Computed values

[PBEsol] cubic Au in #225, Ir on Au's site at the 1/2⟨110⟩ 60° dislocation, 1/2⟨110⟩(111) slip system, dislocation line along ⟨110⟩, one defect every 8.7 Å along the dislocation: shortest interatomic distance to Ir at the core = 2.73 Å, Löwdin Q(Ir), core site = -0.25 e, distance of the lowest-energy site from the dislocation core centre = 5.8 Å, excess Voronoi volume of the lowest-energy site, evaluated in the undecorated dislocation core = -1.2 %
[HSE06-D3(BJ)//r²SCAN+rVV10] (-111) surface of β-ZrF₄, reaction Zr(HCOO)4* → Zr vacancy + Zr(HCOO)4(g) at a top Zr atom (originally bonded to 6 F), surface unit cell of 1.80 nm² (remark: not checked against measurements; a state may be metastable): energy cost of releasing the etch product from the surface into the gas phase = 3.15 eV
[HSE06 ΔSCF on r²SCAN+rVV10 geometries] hydroxylated alpha-phase Al₂O₃ (0001) with 15.3 × 10¹⁴ bridging OH groups per cm², C atom (in C4H10O2Si; bonded to 3 H and C; one of 2 alike) of the adsorbed product of the step O-H* + O-Si(OEt)3* → (O)2Si(OEt)2* + EtOH (earlier: Si(OEt)4 binds at O-H and loses OEt as EtOH), adsorption density 0.73 nm⁻² (remark: its lab check passed, but had no case like this; the product may have lower forms): C 1s binding energy (referenced to the vacuum level of the adsorbate-free surface, calibrated to one measured line) = 289.44 eV
[r²SCAN+rVV10] α-cristobalite SiO₂(101) surface with 4.9 single silanol groups per nm², band of the torsion of OH bonded to B (mixed with the torsion of OH bonded to Si; the higher in wavenumber of 2 such; one mode per cell) at the reacting site before the step B-O-H* + Hf(NMe2)4 → B-O-Hf(NMe2)3* + HNMe2 (earlier: BCl3 binds at O-H and loses Cl as HCl, then H2O replaces the grafted group's Cl with OH, releasing HCl (twice)), 1.6 nm² supercell (remark: not checked against measurements): surface-normal component of the infrared intensity per cell = 0.0 km/mol
[r²SCAN ΔSCF on r²SCAN+rVV10 geometries] (-111)-oriented monoclinic HfO₂ after surface hydroxylation (2.3 × 10¹⁴ terminal and 2.3 × 10¹⁴ bridging OH groups/cm²), C atom (in C6H18N3Sn; bonded to 3 H and N; one of 6 alike) of the adsorbed product of the step O-H* + Sn(NMe2)4 → O-Sn(NMe2)3* + HNMe2, adsorption density 0.76 nm⁻² (remark: its lab check passed, but had no case like this; the product may have lower forms): C 1s binding energy (referenced to the vacuum level of the adsorbate-free surface, calibrated to one measured line) = 290.39 eV
[HSE06] zinc-blende BP in F-43m, Ba on B's site: distance between Ba and its nearest neighbor P in the +1 charge state = 2.50 Å, Δr(Ba) from the lattice site, q = +1 = 0.78 Å, distance between Ba and its nearest neighbor P in the 0 charge state = 2.53 Å, Δr(Ba) from the lattice site, q = 0 = 0.79 Å, distance between Ba and its nearest neighbor P in the -1 charge state = 2.59 Å, Δr(Ba) from the lattice site, q = -1 = 0.78 Å
[LAK on r²SCAN geometries] InGaZnO₄:Re (R3m, 11.1% substitution on the In site, [Re] = 1.4×10²¹ cm⁻³), crystal with separate Ga and Zn layers, neutral dopants in a periodic supercell, undoped r2SCAN lattice parameters, without SOC (remark: not checked against measurements): Fermi level relative to the conduction band minimum of the undoped host at the same electron concentration with a jellium background = 1.312 eV
[r2SCAN] cubic Cu in #225, free-standing 1.07 nm thick (100) film, thickness: 6 atomic layers, top-side adsorbate: ordered N at 7.8 atoms/nm², temperature: 300 K, transport direction: [011] (remark: not checked against measurements; the adsorbed layer is unstable against desorbing as molecules): G_ball/W (ΔEF = -0.2 eV) = 9.31 G₀/nm, G_ball/W (ΔEF = -0.1 eV) = 8.73 G₀/nm, G_ball/W (ΔEF = +0.1 eV) = 10.1 G₀/nm, G_ball/W (ΔEF = +0.2 eV) = 10.7 G₀/nm
[transition-state theory on r²SCAN+rVV10] otherwise adsorbate-free InN(10-10) surface, reaction Ga(CH3)2* → GaCH3* + CH3* (decomposition of an adsorbed fragment; the group's CH3 moves to a surface In atom that is three or more bonds from its site, and its Ga atom bonds to a surface N atom that is two bonds from its site) at two bonded surface atoms (In-H and N-Ga(CH3)2), surface cell area 1.61 nm² (remark: this method missed its lab check on barriers): common logarithm of the reaction rate constant over the barrier (s⁻¹) at T = 400 °C = 9.5, common logarithm of the reaction rate constant over the barrier (s⁻¹) at T = 550 °C = 10.0, common logarithm of the reaction rate constant over the barrier (s⁻¹) at T = 700 °C = 10.4
[RPBE ΔSCF on r²SCAN+rVV10 geometries] bare, unpassivated (001) surface of the C54 polymorph of TiSi₂, Br atom (in Br2Si; bonded to Si, and to Ti of the surface; one of 2 alike) of reacted SiBr4 (split into Br2Si (on Si and Ti) and 2 × Br (on Ti)), adsorption density 0.64 nm⁻² (remark: not checked against measurements; the thin slab distorts; the surface is metastable, as it has a lower form; other products may be lower): Br 3d5/2 BE shift (after adding the work function of the surface without adsorbates, reference: Br attached to Si in SiBr₄ vapor) = -3.26 eV
[r2SCAN] wurtzite ZnO alloyed with Cd at 8.33% of the cation sites, (0001) film, 0% biaxial strain, one Zn₄₄Cd₄O₄₈ SQS, lowest-barrier unconstrained switching path found, 48 f.u. (remark: not checked against measurements): energy barrier for polarization reversal = 59.2 meV per formula unit
[harmonic transition-state theory on RPBE//rev-vdW-DF2] the reaction MoO2(acac)2* + H* → MoO2(acac)* + Hacac* on Mo(321), Hacac: acetylacetone (enol), acac: acetylacetonate (remark: a lower path, on which other bonds change too, may exist; the barrier may be far too high, as the path may not begin at the reactant's lowest pose; only an estimate, as no saddle converged): log10 of the forward rate constant in s⁻¹ at 200 °C, per site at unit coverages = -3.6, log10 of the forward rate constant in s⁻¹ at 300 °C, per site at unit coverages = -0.6, log10 of the forward rate constant in s⁻¹ at 400 °C, per site at unit coverages = 1.5, 300 °C reverse rate constant per site at unit coverages, log10(k/s⁻¹) = -3.0